Calculated properties

Q: What does r2SCAN+U give for GeVO$_4$ (Cmmm) (T = 300 K)?
A: The cubic forces at classical thermal displacements percent of harmonic is 12, the four phonon percent of heat carrying phonons scattering is 4 and the tunnelling percent of conductivity is 1.

Q: What does r2SCAN+rVV10 give for Pb2Bi2Te5 (P-3m1) (at 300 K)?
A: The cubic forces at classical thermal displacements percent of harmonic is 22, the four phonon percent of heat carrying phonons scattering is 17 and the tunnelling percent of conductivity is 7.

Q: What does r2SCAN+rVV10 give for K$_3$Fe$_2$Se$_4$ (Pnma) (T = 300 K)?
A: The cubic forces at classical thermal displacements percent of harmonic is 25, the four phonon percent of heat carrying phonons scattering is 10 and the tunnelling percent of conductivity is 24.

Q: What does r2SCAN+rVV10 give for Sn$_3$S$_4$ (C2/m) (T = 300 K)?
A: The cubic forces at classical thermal displacements percent of harmonic is 20, the four phonon percent of heat carrying phonons scattering is 18 and the tunnelling percent of conductivity is 14.